DFT results

| Compound | Space group | System | Theory | Remark | E_vac − E_F [eV] |
|---|---|---|---|---|---|
| La2PtGa(0 1 0) surface | P2_1/m | 6.5-Å-thick slab | HSE | - | 3.13 |
| Ni2AuSn2Sb2(10-11) surface | R-3m | 11.0-Å-thick slab | GGA-PBEsol | - | 4.34 |
| VAu3(1 1 0) surface | P4/nmm | 8.8-Å-thick slab | r²SCAN | doubtful: the cell isn't fully relaxed | 4.85 |
| InAlAsSb(1 0 0) surface | Pmmn | 17.5-Å-thick slab | GGA-PBEsol | - | 4.15 |
| YAu2Ga2(1 0 0) surface | P4/nmm | 8.5-Å-thick slab | HSE | doubtful: the cells may differ in a second way, such as a distortion that only some of them made, so their differences needn't come from the stated change | 3.96 |
| KSrBi | P63/mmc | (10-10) surface, 10.2 Å film | WC | - | 2.94 |
| MgScNi(10-10) surface | P-62m | 18.2-Å-thick slab | GGA-PBEsol | - | 3.37 |
| InAl8(1 0 0) surface | I4/mmm | 13.2-Å-thick slab | HSE | - | 4.16 |